We ran r2SCAN on rutile IrO2 and found that its magnetic moment is 0.00 Bohr magnetons per atom.

When AlNb3O9 [Pmc2_1, no. 26] is calculated with HSE06, with a core hole and no reference, the site-averaged oxygen 1s XPS binding energy by the HSE06 core-hole method is 526.56 eV.

When chalcopyrite CuAlS2 is calculated with r2SCAN, the density ρ is 3.50 g cm⁻³, the energy above the convex hull of competing phases is -62 meV/atom and the cohesive energy E_c is 4.32 eV per atom. When it is measured, the density is 3.47 g/cm³ (chalcopyrite).

We ran r2SCAN on Ba3Tm4O9 [R32, no. 155] and found that its rigidity modulus is 58 GPa and its Young modulus is 150 GPa.